First-principles data

Formula & Space group & Method & Result \\
\hline
monoclinic SrMgZnCuSi$_2$ & C2/m & GGA-PBEsol & average bond length from Zn to its 3 closest atoms 2.453 Å; average bond length from Cu to its 3 closest atoms 2.394 Å \\
Sc3Au2Al2Zn2 & Cm & r²SCAN & average bond length from Zn to its 3 closest atoms 2.570 Å; average bond length from Al to its 3 closest atoms 2.555 Å \\
monoclinic NaBe$_2$Zn$_2$P$_3$ & C2/m & GGA-PBEsol & average bond length from Zn to its 3 closest atoms 2.296 Å \\
monoclinic Sc$_3$Au$_2$Al$_3$Zn & Cm & r²SCAN & average bond length from Zn to its 3 closest atoms 2.584 Å; average bond length from Al to its 3 closest atoms 2.599 Å \\